## TiGeO4 [P-421m, #113]
Meep, on r²SCAN with the gap of HSE06 results
efficiency of a flat lens's zone at 633 nm: 41.7 %

## BaMo2O4(PO4)2 [P21/c]
Meep, on r²SCAN with the gap of HSE06 results
efficiency of a flat lens's zone at 633 nm: 22.7 %

## Sr2InTaO6 [I4/m, #87]
Meep, on r²SCAN with the gap of HSE06 results
efficiency of a flat lens's zone at 633 nm: 25.1 %

## Mg2CdZn2Te5 [I-4m2, #119]
Meep, on r²SCAN with the gap of HSE06 results
efficiency of a flat lens's zone at 633 nm: 70.2 %

## SrMo5O8 [P21/c, #14], gap: HSE06, wavelength: 633, pitch: 285, height: 316
an index that was given by hand results
remark: with an index that was given by hand
efficiency of a flat lens's zone at 633 nm: 25.9 %
film's refractive index n at 633 nm: 3.81
film's extinction coefficient k at 633 nm: 0.20

## Na2Bi4O7 [P-1, #2]
Meep, on r²SCAN+rVV10 with the gap of HSE06 results
efficiency of a flat lens's zone at 633 nm: 39.1 %